Computed values

At the DFT-r2SCAN level, tetragonal strontium manganese platinum antimonide (Sr2MnPt4Sb3) (P-4m2, No. 115) shows a theoretical density of 10.2 g/cm³.

According to DFT-r2SCAN, tetragonal Ca-La-Ir compound Ca2La2Ir (P4/mmm, No. 123) has a reflectivity for light of wavelength 450 nm of 44 %, a reflectivity for light of wavelength 550 nm of 55 %, a reflectivity for light of wavelength 633 nm of 59 % and a reflectivity for light of wavelength 650 nm of 58 %.

At the r2SCAN+rVV10 level, monoclinic cesium lanthanum terbium telluride (Cs3La2TbTe6) (C2/m, No. 12) shows a conduction-band effective mass of 0.53 mₑ.

At the DFT-r2SCAN level, tetragonal La-Ta-Sn compound LaTaSn (P4/nmm, No. 129) shows a plasma energy of 3.19 eV, a root-mean-square Fermi velocity of 5.30 ×10⁵ m/s, a resistivity–mean free path product (ρλ) of 27.3 ×10⁻¹⁶ Ω m², a ħω_p,min of 1.55 eV, a highest plasma frequency ωp in any direction of 3.76 eV and a product of resistivity and electron mean free path along the most favourable axis of 20.2 ×10⁻¹⁶ Ω m².

According to DFT-HSE06, tetragonal Yb2CaSbBr3 (P4/mmm, No. 123) has a computed band gap of 1.60 eV.

At the DFT-r2SCAN level, orthorhombic Sr-Pd-Sn compound SrPdSn2 (Cmcm, No. 63) shows a stiffness coefficient c11 of 110 GPa, a stiffness coefficient c12 of 38.1 GPa, a stiffness coefficient c13 of 62.6 GPa, a stiffness coefficient c22 of 64.0 GPa, a stiffness coefficient c23 of 29.1 GPa and a stiffness coefficient c33 of 91.8 GPa.

At the DFT-r2SCAN level, Sc2Co3Si5 (C2/c) shows a stiffness coefficient c11 of 315 GPa, a stiffness coefficient c12 of 122 GPa, a stiffness coefficient c13 of 80.2 GPa, a stiffness coefficient c22 of 266 GPa, a stiffness coefficient c23 of 113 GPa and a stiffness coefficient c33 of 248 GPa.

At the DFT-r2SCAN level, hexagonal barium gallium germanide (BaGaGe) (P-6m2, No. 187) shows an average volume per atom of 27.7 Å3/atom.

According to DFT-r2SCAN, monoclinic cesium barium plutonium oxide (CsBa2PuO6) (P21/c, No. 14) has a conduction-band effective mass of 17.00 mₑ.

At the DFT-r2SCAN level, rhombohedral Nd-Au-Al compound NdAu3Al7 (R-3c, No. 167) shows a reflectivity for light of wavelength 450 nm of 56 %, a reflectivity for light of wavelength 550 nm of 59 %, a reflectivity for light of wavelength 633 nm of 59 % and a reflectivity for light of wavelength 650 nm of 59 %.

According to DFT-r2SCAN, monoclinic potassium lithium iridium oxide (K2Li2IrO4) (C2/m, No. 12) has a μ_Ir of 0.48 Bohr magnetons.

According to r2SCAN+rVV10, monoclinic zinc gallium bromide (ZnGa2Br8) (C2/m, No. 12) has an energy offset between the first and second valence bands of 0.00 eV.

At the r2SCAN+U+rVV10 level, monoclinic C2H6MnO6 (P21/c, No. 14) shows a paramagnetic Curie temperature θp of -4.8 K.

According to DFT-r2SCAN, orthorhombic calcium tin oxide (Ca3Sn2O7) (Cmc21, No. 36) has a Sn 5s electron count per atom (filled states) of 0.7, a normalized first moment of the occupied Sn 5s projected density of states about the VBM of -6.10 eV, a Sn 5p electron count per atom (filled states) of 0.9, a normalized first moment of the occupied Sn 5p projected density of states about the VBM of -3.23 eV, an O 2p electron count per atom (filled states) of 5.2 and a normalized first moment of the occupied O 2p projected density of states about the VBM of -1.37 eV.

At the DFT-r2SCAN level, tetragonal Mg-Ti-Ni compound MgTi2Ni2 (P4/mbm, No. 127) shows an average volume per atom of 14.6 Å3/atom.

At the DFT-HSE06 level, hexagonal barium iron platinum oxide (Ba3Fe2PtO9) (P63mc, No. 186) shows a computed band gap of 0.95 eV.

At the DFT-r2SCAN level, NbRu3Ge2 (P4/mmm) shows a stiffness coefficient c11 of 356 GPa, a stiffness coefficient c12 of 165 GPa, a stiffness coefficient c13 of 198 GPa, a stiffness coefficient c33 of 348 GPa, a stiffness coefficient c44 of 62.7 GPa and a stiffness coefficient c66 of 87.4 GPa.

According to r2SCAN+U, triclinic BaFeC2O6 (P-1, No. 2) has a conduction-band effective mass of 18.00 mₑ.

At the DFT-r2SCAN level, orthorhombic La-Y-Ni-In compound LaYNi4In2 (Pmm2, No. 25) shows a ΔEf of -0.44 eV per atom.

According to DFT-r2SCAN, tetragonal La-Zr-Ag compound La2ZrAg (P4/mmm, No. 123) has a L* of 84, a colour parameter a* of 2, a colour coordinate b* of 2 and a colour coordinate C* (CIELAB) of 3.

At the DFT-r2SCAN level, orthorhombic Ni-Ga compound NiGa3 (Pnma, No. 62) shows a Re εr at 633 nm wavelength of -5.9 and an imaginary dielectric function ε2(633 nm) of 33.

According to DFT-r2SCAN, orthorhombic calcium nickel rhodium boride (Ca2Ni2Rh3B4) (Fmmm, No. 69) has a Ni 3d electron count per atom (filled states) of 8.8, a normalized first moment of the occupied Ni 3d projected density of states about EF of -2.36 eV, a Rh 4d electron count per atom (filled states) of 8.3, a normalized first moment of the occupied Rh 4d projected density of states about EF of -3.74 eV, a B 2p electron count per atom (filled states) of 2.6 and a normalized first moment of the occupied B 2p projected density of states about EF of -4.07 eV.

According to r2SCAN+rVV10, orthorhombic scandium gallium telluride (ScGaTe3) (Pnma, No. 62) has an average volume per atom of 31.5 Å3/atom.

At the r2SCAN+U level, ScWMoO6 (P-31c) shows a hole effective mass mh* in the (001) plane of 6.3 mₑ and a mh* (∥ c) of 16 mₑ.